First-principles data

* Ti2NbAu2B4 (P-3): r2SCAN density 9.81 g/cm3, signed distance to the hull of all other phases (positive above) 74 meV atom⁻¹, cohesive energy 6.00 eV atom⁻¹, N(E$_{F}$) 0.43 per eV per atom
* MgRu30Zn4Si (C2/m): r2SCAN density 11.35 g/cm3, signed distance to the hull of all other phases (positive above) 51 meV atom⁻¹, cohesive energy 5.61 eV atom⁻¹, N(E$_{F}$) 0.72 per eV per atom
* Zr$_{7}$La$_{8}$SrN$_{16}$ (No. 166): r2SCAN density 7.11 g/cm3, cohesive energy 6.34 eV atom⁻¹, N(E$_{F}$) 0.241 per eV per atom
* Ca3Nb4O12Cl2 (C2/c): r2SCAN density 4.34 g/cm3, signed distance to the hull of all other phases (positive above) 17 meV atom⁻¹, cohesive energy 6.32 eV atom⁻¹
* MgHfB4 (P6/mmm): r2SCAN density 6.93 g/cm3, cohesive energy 6.07 eV atom⁻¹, N(E$_{F}$) 0.112 per eV per atom
* Cu2HgGeTeSe3 (Cm): r2SCAN+rVV10 density 6.58 g/cm3, signed distance to the hull of all other phases (positive above) 25 meV atom⁻¹, cohesive energy 3.20 eV atom⁻¹
* Sn$_{10}$Ga$_{3}$Zn$_{3}$Ni$_{8}$ (No. 160): r2SCAN density 8.00 g/cm3, signed distance to the hull of all other phases (positive above) 41 meV atom⁻¹, cohesive energy 3.62 eV atom⁻¹, N(E$_{F}$) 0.32 per eV per atom
* V$_{2}$BeSi$_{21}$O$_{48}$ (No. 5): r2SCAN+rVV10 density 2.73 g/cm3, signed distance to the hull of all other phases (positive above) 22 meV atom⁻¹, cohesive energy 6.47 eV atom⁻¹
* Co$_{3}$NiO$_{4}$ (No. 221): r2SCAN+U density 6.51 g/cm3
* ordered Mg$_{0.125}$Cd$_{0.875}$Te$_{0.0625}$S$_{0.9375}$ (No. 123): r2SCAN density 5.64 g/cm3, signed distance to the hull of all other phases (positive above) 103 meV atom⁻¹, cohesive energy 2.83 eV atom⁻¹
* KS9 (P21): r2SCAN+rVV10 density 1.95 g/cm3, signed distance to the hull of all other phases (positive above) 33 meV atom⁻¹, cohesive energy 3.08 eV atom⁻¹
* ordered RbTe$_{0.5}$Se$_{1.5}$ (No. 14): r2SCAN+rVV10 density 4.14 g/cm3, signed distance to the hull of all other phases (positive above) 24 meV atom⁻¹, cohesive energy 2.87 eV atom⁻¹
* Al$_{2}$GaN$_{3}$ (No. 44): r2SCAN density 4.27 g/cm3, signed distance to the hull of all other phases (positive above) 18 meV atom⁻¹, cohesive energy 5.35 eV atom⁻¹
* AlNi$_{2}$NaO$_{6}$ (No. 12): r2SCAN+U+rVV10 density 3.95 g/cm3, signed distance to the hull of all other phases (positive above) 22 meV atom⁻¹
* monticellite (CaMgSiO4) (Pnma): r2SCAN density 3.07 g/cm3, signed distance to the hull of all other phases (positive above) -14 meV atom⁻¹, cohesive energy 6.04 eV atom⁻¹; vs experiment: density 3.047 g/cm³ (298 K)
* InLaSe$_{2}$ (No. 166): r2SCAN+rVV10 density 5.47 g/cm3, signed distance to the hull of all other phases (positive above) 106 meV atom⁻¹, cohesive energy 4.60 eV atom⁻¹
* Al$_{32}$Co$_{15}$Hf$_{12}$ (No. 123): r2SCAN density 7.58 g/cm3, signed distance to the hull of all other phases (positive above) 0 meV atom⁻¹, cohesive energy 4.98 eV atom⁻¹, N(E$_{F}$) 0.48 per eV per atom
* elpasolite Cs2KAlF6 (Fm-3m): r2SCAN density 4.25 g/cm3, cohesive energy 4.57 eV atom⁻¹
* HfBaP$_{2}$ (No. 122): r2SCAN density 5.21 g/cm3, cohesive energy 4.94 eV atom⁻¹
* SnHgCs$_{2}$Se$_{4}$ (No. 2): r2SCAN+rVV10 density 5.17 g/cm3, cohesive energy 2.95 eV atom⁻¹
* AuMnS$_{2}$ (No. 166): r2SCAN density 6.53 g/cm3, signed distance to the hull of all other phases (positive above) 12 meV atom⁻¹, cohesive energy 3.75 eV atom⁻¹, N(E$_{F}$) 0.34 per eV per atom
* V$_{5}$NbTl$_{2}$O$_{16}$ (No. 2): r2SCAN density 4.63 g/cm3, signed distance to the hull of all other phases (positive above) 22 meV atom⁻¹, cohesive energy 5.69 eV atom⁻¹
* RaBa$_{3}$SrO$_{9}$ (No. 129): r2SCAN density 6.03 g/cm3, signed distance to the hull of all other phases (positive above) 21 meV atom⁻¹, cohesive energy 4.66 eV atom⁻¹
* Cs2LiCeF6 (Fm-3m): r2SCAN+U density 4.90 g/cm3, signed distance to the hull of all other phases (positive above) 50 meV atom⁻¹